First-principles data

Task: estimate the PET-OMat-S (machine-learned potential) result for tetragonal Rh2CoGe in I4/mmm.
Answer: elastic stiffness constant C44 93.06 GPa, ν_H 0.352, speed of sound (longitudinal, polycrystalline) 4.987 km/s, transverse wave speed c_T in a polycrystalline solid 2.383 km/s and Debye temperature from elastic constants 336.1 K

Q: What does MACE-MPA-0 (machine-learned potential) give for trigonal Ni2PdCuSn4 in P-3m1?
A: The elastic stiffness constant C44 is 50.93 GPa, the ν_H is 0.327, the speed of sound (longitudinal, polycrystalline) is 4.029 km/s, the transverse wave speed c_T in a polycrystalline solid is 2.041 km/s and the Debye temperature from elastic constants is 256.2 K.

Task: estimate the PET-OMat-S (machine-learned potential) result for tetragonal Ti3NiRh2 in P4/mmm.
Answer: elastic stiffness constant C44 52.41 GPa, ν_H 0.383, speed of sound (longitudinal, polycrystalline) 5.470 km/s, transverse wave speed c_T in a polycrystalline solid 2.381 km/s and Debye temperature from elastic constants 328.3 K

Task: estimate the PET-OMAD-S (machine-learned potential) result for tetragonal Ir4Cu3Al in I4/mmm.
Answer: elastic stiffness constant C44 147.1 GPa, ν_H 0.339, speed of sound (longitudinal, polycrystalline) 4.771 km/s, transverse wave speed c_T in a polycrystalline solid 2.353 km/s and Debye temperature from elastic constants 336.0 K

Q: What does PET-OMat-S (machine-learned potential) give for tetragonal Sc5Ag4Cd in P4/mmm?
A: The elastic stiffness constant C44 is 42.71 GPa, the ν_H is 0.341, the speed of sound (longitudinal, polycrystalline) is 4.212 km/s, the transverse wave speed c_T in a polycrystalline solid is 2.071 km/s and the Debye temperature from elastic constants is 252.2 K.

Q: What does MACE-MPA-0 (machine-learned potential) give for tetragonal CoNi4 in I4/m?
A: The elastic stiffness constant C44 is 143.1 GPa, the ν_H is 0.292, the speed of sound (longitudinal, polycrystalline) is 6.365 km/s, the transverse wave speed c_T in a polycrystalline solid is 3.451 km/s and the Debye temperature from elastic constants is 516.1 K.

Task: estimate the MACE-MPA-0 (machine-learned potential) result for Ti3RuPt2Si3 in P3m1.
Answer: elastic stiffness constant C44 19.36 GPa, ν_H 0.398, speed of sound (longitudinal, polycrystalline) 4.740 km/s, transverse wave speed c_T in a polycrystalline solid 1.952 km/s and Debye temperature from elastic constants 255.4 K

Task: estimate the r2SCAN meta-GGA result for cubic Ti4IrRh3As4 in P-43m (on the lattice of Hf4IrRh3As4).
Answer: elastic stiffness constant C44 65.58 GPa, ν_H 0.296, speed of sound (longitudinal, polycrystalline) 4.951 km/s, transverse wave speed c_T in a polycrystalline solid 2.666 km/s and Debye temperature from elastic constants 335.3 K

Task: estimate the PET-MAD-S 1.6 (machine-learned potential) result for rhombohedral TaNb2N3 in R32.
Answer: elastic stiffness constant C44 209.6 GPa, ν_H 0.182, speed of sound (longitudinal, polycrystalline) 7.202 km/s, transverse wave speed c_T in a polycrystalline solid 4.489 km/s and Debye temperature from elastic constants 664.7 K

Task: estimate the PET-MAD-S 1.6 (machine-learned potential) result for tetragonal BaLaS2Cl in P4/nmm.
Answer: elastic stiffness constant C44 18.40 GPa, ν_H 0.276, speed of sound (longitudinal, polycrystalline) 4.007 km/s, transverse wave speed c_T in a polycrystalline solid 2.229 km/s and Debye temperature from elastic constants 239.7 K

Task: estimate the PET-MAD-S 1.6+D3(BJ) (machine-learned potential) result for tetragonal ScB4P5 in I-4.
Answer: elastic stiffness constant C44 50.86 GPa, ν_H 0.331, speed of sound (longitudinal, polycrystalline) 7.917 km/s, transverse wave speed c_T in a polycrystalline solid 3.978 km/s and Debye temperature from elastic constants 554.1 K

Q: What does PET-OMat-S (machine-learned potential) give for rhombohedral TiZrNbN2 in R3m?
A: The elastic stiffness constant C44 is 90.52 GPa, the ν_H is 0.302, the speed of sound (longitudinal, polycrystalline) is 7.134 km/s, the transverse wave speed c_T in a polycrystalline solid is 3.800 km/s and the Debye temperature from elastic constants is 539.7 K.

Task: estimate the SevenNet-l3i5 (machine-learned potential) result for Mn5Ni in P-62m.
Answer: elastic stiffness constant C44 64.23 GPa, ν_H 0.395, speed of sound (longitudinal, polycrystalline) 7.391 km/s, transverse wave speed c_T in a polycrystalline solid 3.078 km/s and Debye temperature from elastic constants 465.9 K

Task: estimate the MACE-MPA-0 (machine-learned potential) result for rhombohedral SrPbSSe in R3m (on the lattice of SrCaSSe).
Answer: elastic stiffness constant C44 46.90 GPa, ν_H 0.299, speed of sound (longitudinal, polycrystalline) 4.086 km/s, transverse wave speed c_T in a polycrystalline solid 2.188 km/s and Debye temperature from elastic constants 241.9 K

Task: estimate the SevenNet-l3i5 (machine-learned potential) result for tetragonal Ti2Nb2MoNi in P4mm.
Answer: elastic stiffness constant C44 24.56 GPa, ν_H 0.428, speed of sound (longitudinal, polycrystalline) 5.025 km/s, transverse wave speed c_T in a polycrystalline solid 1.783 km/s and Debye temperature from elastic constants 239.1 K

Q: What does DFT (PBEsol) give for BaHSeBr in P63mc?
A: The elastic stiffness constant C44 is 10.43 GPa.

Q: What does PET-OMat-S+D3(BJ) (machine-learned potential) give for CdGa2GeAs4 in I-42m (on the lattice of CdGa2SnAs4)?
A: The elastic stiffness constant C44 is 36.28 GPa, the ν_H is 0.241, the speed of sound (longitudinal, polycrystalline) is 4.095 km/s, the transverse wave speed c_T in a polycrystalline solid is 2.391 km/s and the Debye temperature from elastic constants is 268.0 K.

Task: estimate the PET-OMAD-S (machine-learned potential) result for rhombohedral Hg2Mg5S4Se3 in R3m.
Answer: elastic stiffness constant C44 12.30 GPa, ν_H 0.376, speed of sound (longitudinal, polycrystalline) 4.059 km/s, transverse wave speed c_T in a polycrystalline solid 1.812 km/s and Debye temperature from elastic constants 208.7 K

Task: estimate the MACE-MPA-0 (machine-learned potential) result for tetragonal Fe14CoPt in I4/mmm.
Answer: elastic stiffness constant C44 125.8 GPa, ν_H 0.309, speed of sound (longitudinal, polycrystalline) 6.040 km/s, transverse wave speed c_T in a polycrystalline solid 3.172 km/s and Debye temperature from elastic constants 459.2 K

Q: What does PET-OMAD-S (machine-learned potential) give for tetragonal LaOs2Ga2C in P4/mmm?
A: The elastic stiffness constant C44 is 63.99 GPa, the ν_H is 0.273, the speed of sound (longitudinal, polycrystalline) is 4.887 km/s, the transverse wave speed c_T in a polycrystalline solid is 2.732 km/s and the Debye temperature from elastic constants is 360.7 K.

Q: What does PET-MAD-S 1.6 (machine-learned potential) give for trigonal NbW4Si3C8 in P3m1?
A: The elastic stiffness constant C44 is 57.84 GPa, the ν_H is 0.335, the speed of sound (longitudinal, polycrystalline) is 6.169 km/s, the transverse wave speed c_T in a polycrystalline solid is 3.072 km/s and the Debye temperature from elastic constants is 449.3 K.

Q: What does vdW-DF-C09 give for rhombohedral silicon phosphide (SiP) in R-3m?
A: The elastic stiffness constant C44 is 17.82 GPa and the ν_H is 0.188.

Q: What does HSE06 hybrid DFT give for tetragonal Ni5Au in P4/mmm (remark: doubtful: the run may have ended in a false, metastable or unconverged electronic or spin state)?
A: The elastic stiffness constant C44 is 34.40 GPa and the largest atomic spin magnetic moment is 1.117 μB.

Task: estimate the MACE-MPA-0 (machine-learned potential) result for rhombohedral Ti2Nb5 in R-3m.
Answer: elastic stiffness constant C44 23.18 GPa, ν_H 0.454, speed of sound (longitudinal, polycrystalline) 4.545 km/s, transverse wave speed c_T in a polycrystalline solid 1.322 km/s and Debye temperature from elastic constants 171.3 K